According to rev-vdW-DF2 on r²SCAN+rVV10 geometries, single magnesium adatom on suspended monolayer GaS without defects (remark: the same calculation in r2SCAN+rVV10 missed its lab check; the highest hop lies on one face, not in the crossing) has an E$_{TS}$ − E$_{free}$ atom for penetration through the sheet of 1.28 eV.
At the HSE06+rVV10 on r²SCAN+rVV10 geometries level, one Fe atom on free-standing nanoporous graphene with a H-terminated one-ring pore (6 C atoms removed, 6 rim atoms each bonded to one H) (remark: the same calculation in r2SCAN+rVV10 missed its lab check; the top is a crossing of two electronic states) shows an E$_{TS}$ − E$_{free}$ atom for penetration through the sheet of 0.59 eV and an energy change from an adatom on the pristine sheet to the transition state for crossing the sheet of 0.72 eV.
At the r²SCAN+rVV10 level, one Sc atom on free-standing monolayer GaSe with one Se vacancy in the upper face (remark: this method missed its lab check; may not be converged) shows an E$_{TS}$ − E$_{free}$ atom for penetration through the sheet of -3.03 eV, a saddle-point energy for Sc permeation through the sheet, relative to bulk Sc of 1.17 eV and an energy change from an adatom on the pristine sheet to the transition state for crossing the sheet of -0.54 eV.
At the RPBE on r²SCAN+rVV10 geometries level, Re adatom on free-standing single-layer hexagonal BN with a four-atom vacancy (one N plus its three nearest neighbours) whose 6 rim atoms are singly H-terminated (remark: the same calculation in r2SCAN+rVV10 missed its lab check) shows an E$_{TS}$ − E$_{free}$ atom for penetration through the sheet of 1.72 eV and an energy change from an adatom on the pristine sheet to the transition state for crossing the sheet of 1.55 eV.
At the rev-vdW-DF2 on r²SCAN+rVV10 geometries level, one N atom on free-standing monolayer h-BN with a 21.8° tilt boundary of pentagons and heptagons, with B-B bonds (the relaxed defect's two sides differ, and one is called the upper) (remark: r2SCAN+rVV10 missed the one such barrier measured; bonds of the sheet break open; changing places with one of the sheet's atoms may be far easier; partly strain, at r2SCAN+rVV10's lattice constant) shows a TS energy for crossing the sheet (free-atom reference) of -1.83 eV, a transition-state energy for passing through the sheet, relative to ½ N$_{2}$ of 3.28 eV and an energy at the highest point of the path through the sheet, relative to an adatom on the pristine sheet of -1.32 eV.
According to HSE06+rVV10 on r²SCAN+rVV10 geometries, one calcium atom on an unsupported 1T-TiS$_{2}$ monolayer with two sulfur vacancies, one on each side, at the closest possible distance (remark: the same calculation in r2SCAN+rVV10 missed its lab check; includes a lasting relaxation of the sheet; the empty opening is metastable; the highest hop lies on one face, not in the crossing) has an E$_{TS}$ − E$_{free}$ atom for penetration through the sheet of -2.93 eV and an energy change from an adatom on the pristine sheet to the transition state for crossing the sheet of 1.43 eV.
According to HSE06-D3(BJ) on r²SCAN+rVV10 geometries, single H atom on free-standing 1L h-BN with a 21.8° 5–7 tilt grain boundary and B–B bonds (relaxed defect asymmetric between its two sides, one designated the upper) (remark: r2SCAN+rVV10 missed the one such barrier measured; partly strain, at r2SCAN+rVV10's lattice constant) has a TS energy for crossing the sheet (free-atom reference) of 0.29 eV, a transition-state energy for passing through the sheet, relative to ½ H$_{2}$ of 2.55 eV and an energy at the highest point of the path through the sheet, relative to an adatom on the pristine sheet of 0.32 eV.
According to RPBE on r²SCAN+rVV10 geometries, one Pb adatom on free-standing monolayer 1T-PtSe$_{2}$ with one Pt vacancy (remark: the same calculation in r2SCAN+rVV10 missed its lab check; the atom pulls one of the sheet's from its place) has an E$_{TS}$ − E$_{free}$ atom for penetration through the sheet of -1.76 eV and an energy change from an adatom on the pristine sheet to the transition state for crossing the sheet of -0.75 eV.